Within r2SCAN meta-GGA, La2Ni4GaGe3 in P-4m2, No. 115 is found to have a plasma frequency of 4.00 eV, a rms Fermi velocity of 3.86 ×10⁵ m/s, a resistivity times mean free path of 12.8 ×10⁻¹⁶ Ω m², a lowest plasma frequency of 2.94 eV, a highest plasma frequency of 4.44 eV and a resistivity times mean free path along best axis of 10.2 ×10⁻¹⁶ Ω m².
Within r2SCAN meta-GGA, Remeika phase Sm3Ir4Sn13 is found to have a mean Bader charge (Sm) of 1.56 e, a mean Bader charge (Ir) of -1.42 e and a mean Bader charge (Sn) of 0.08 e.